First-principles data

- In2Bi in I4/mmm: r²SCAN+rVV10 ħω_p 8.65 eV, rms Fermi velocity ⟨v_F²⟩^(1/2) 12.7 ×10⁵ m/s, bulk resistivity × electron mean free path 8.68 ×10⁻¹⁶ Ω m², ħω_p,min 8.25 eV, largest principal plasma frequency 9.40 eV, electrical resistivity times electron mean free path (ρ·λ) for transport along the best axis 7.54 ×10⁻¹⁶ Ω m²
- PtCuZn3Sn2 in P63/mmc: DFT-r2SCAN ħω_p 5.54 eV, rms Fermi velocity ⟨v_F²⟩^(1/2) 9.15 ×10⁵ m/s, bulk resistivity × electron mean free path 16.5 ×10⁻¹⁶ Ω m², ħω_p,min 4.16 eV, largest principal plasma frequency 6.11 eV, electrical resistivity times electron mean free path (ρ·λ) for transport along the best axis 14.0 ×10⁻¹⁶ Ω m²
- NiRu2Ir9 in P4/mmm: DFT-r2SCAN ħω_p 6.28 eV, rms Fermi velocity ⟨v_F²⟩^(1/2) 4.85 ×10⁵ m/s, bulk resistivity × electron mean free path 6.73 ×10⁻¹⁶ Ω m², ħω_p,min 4.36 eV, largest principal plasma frequency 7.04 eV, electrical resistivity times electron mean free path (ρ·λ) for transport along the best axis 5.48 ×10⁻¹⁶ Ω m²
- Ta6MoMn5 in Cmmm: DFT-r2SCAN ħω_p 4.53 eV, rms Fermi velocity ⟨v_F²⟩^(1/2) 5.22 ×10⁵ m/s, bulk resistivity × electron mean free path 14.5 ×10⁻¹⁶ Ω m², ħω_p,min 4.24 eV, largest principal plasma frequency 4.78 eV, electrical resistivity times electron mean free path (ρ·λ) for transport along the best axis 13.5 ×10⁻¹⁶ Ω m²
- Pd6Mg2B in Fm-3m: DFT-r2SCAN ħω_p 4.42 eV, rms Fermi velocity ⟨v_F²⟩^(1/2) 6.65 ×10⁵ m/s, bulk resistivity × electron mean free path 17.3 ×10⁻¹⁶ Ω m²
- Nb4Zn5 in I4/mmm: DFT-r2SCAN ħω_p 3.80 eV, rms Fermi velocity ⟨v_F²⟩^(1/2) 3.27 ×10⁵ m/s, bulk resistivity × electron mean free path 13.3 ×10⁻¹⁶ Ω m², ħω_p,min 2.63 eV, largest principal plasma frequency 5.43 eV, electrical resistivity times electron mean free path (ρ·λ) for transport along the best axis 7.26 ×10⁻¹⁶ Ω m²
- GaCuHf2 in Amm2: DFT-r2SCAN ħω_p 4.40 eV, rms Fermi velocity ⟨v_F²⟩^(1/2) 4.15 ×10⁵ m/s, bulk resistivity × electron mean free path 11.2 ×10⁻¹⁶ Ω m², ħω_p,min 3.49 eV, largest principal plasma frequency 5.29 eV, electrical resistivity times electron mean free path (ρ·λ) for transport along the best axis 8.49 ×10⁻¹⁶ Ω m²
- Ta4NbCr in P4/mmm: DFT-r2SCAN ħω_p 6.65 eV, rms Fermi velocity ⟨v_F²⟩^(1/2) 5.16 ×10⁵ m/s, bulk resistivity × electron mean free path 6.09 ×10⁻¹⁶ Ω m², ħω_p,min 4.44 eV, largest principal plasma frequency 7.51 eV, electrical resistivity times electron mean free path (ρ·λ) for transport along the best axis 4.75 ×10⁻¹⁶ Ω m²
- ZnAg4Mg2Ca in R-3m: DFT-r2SCAN ħω_p 6.31 eV, rms Fermi velocity ⟨v_F²⟩^(1/2) 9.44 ×10⁵ m/s, bulk resistivity × electron mean free path 12.2 ×10⁻¹⁶ Ω m², ħω_p,min 5.77 eV, largest principal plasma frequency 6.57 eV, electrical resistivity times electron mean free path (ρ·λ) for transport along the best axis 11.4 ×10⁻¹⁶ Ω m²
- AgLa4Se2S in P2/m: r²SCAN+rVV10 ħω_p 2.55 eV, rms Fermi velocity ⟨v_F²⟩^(1/2) 2.99 ×10⁵ m/s, bulk resistivity × electron mean free path 24.7 ×10⁻¹⁶ Ω m², ħω_p,min 2.37 eV, largest principal plasma frequency 2.86 eV, electrical resistivity times electron mean free path (ρ·λ) for transport along the best axis 20.1 ×10⁻¹⁶ Ω m²
- PdPt3Al4 in R3: DFT-r2SCAN ħω_p 3.01 eV, rms Fermi velocity ⟨v_F²⟩^(1/2) 5.36 ×10⁵ m/s, bulk resistivity × electron mean free path 31.2 ×10⁻¹⁶ Ω m², ħω_p,min 2.81 eV, largest principal plasma frequency 3.10 eV, electrical resistivity times electron mean free path (ρ·λ) for transport along the best axis 29.4 ×10⁻¹⁶ Ω m²
- RhNiCaP2 in I4/mmm: DFT-r2SCAN ħω_p 3.63 eV, rms Fermi velocity ⟨v_F²⟩^(1/2) 5.47 ×10⁵ m/s, bulk resistivity × electron mean free path 22.0 ×10⁻¹⁶ Ω m², ħω_p,min 1.34 eV, largest principal plasma frequency 4.34 eV, electrical resistivity times electron mean free path (ρ·λ) for transport along the best axis 15.5 ×10⁻¹⁶ Ω m²